Calculated properties

BaLaTe2 in P4/mmm, No. 123 by MACE-MPA-0 (machine-learned potential) -> lowest ω_opt(Γ) (< 0 if imaginary) 45.76 cm^-1
Y6AlSnC2 in Fm-3m, No. 225 by r2SCAN+SOC -> enthalpy of formation -0.72 eV atom⁻¹
K2PtS2 in Immm, No. 71, (010) in-plane biaxial strain of +1% by mBJ -> theoretical energy band gap 1.93 eV
wurtzite indium monoantimonide, (0001) in-plane biaxial strain of -3% by B3PW91 (remark: doubtful: the run may have ended in a false, metastable or unconverged electronic or spin state) -> theoretical energy band gap 0.00 eV; vs lab value: unstrained InSb (sphalerite, F-43m): band gap 0.17 eV (300 K, direct)
KMgAuSe2 in P2/c, No. 13 by DFT (r2SCAN) -> theoretical energy band gap 2.50 eV
BaMgTe2 in R3m, No. 160 by DFT (r2SCAN) (remark: doubtful) -> CBM effective mass 0.60 mₑ
ordered Sr0.5Ca0.5Te3 in P-4, No. 81 by TASK -> directional harmonic mean hole mass ⟨1/mh*⟩⁻¹ 0.758 mₑ
Y2PtNi in P4/mmm, No. 123 by MS-B86bl -> density of states N(E) averaged over approximately EF ± 0.2 eV 0.629 states/eV per atom
Hg2GeSiAs4 in I-4, No. 82 by PBEsol+D3 -> average volume per atom 23.9 Å^3/atom
TaNiAl in P-6m2, No. 187 by MACE-MPA-0 (machine-learned potential) -> single-crystal elastic constant C44 79.03 GPa, VRH Poisson's ratio 0.330, longitudinal wave velocity of the polycrystalline aggregate 5.220 km s⁻¹, transverse wave speed cT in a polycrystalline solid 2.628 km s⁻¹, Debye temperature ΘD from the average sound velocity 360.6 K
ordered Cd0.5Hg0.5S in I-42d, No. 122, (100) plane strained biaxially by +1.5%, remaining dimensions unchanged by DFT (r2SCAN) (remark: without LO-TO splitting) -> ω_max(Γ) 270 cm^-1
In2NP in P3m1, at 1.5 GPa by DFT (r2SCAN) -> lattice parameter along the a axis 3.823 angstrom, cell length c 18.97 angstrom, density 5.700 g/cc, average distance from each atom to its closest neighbor 2.277 angstrom, shortest N–neighbor distance in the first coordination shell 2.149 angstrom, maximum distance from N to its first-shell neighbors 2.279 angstrom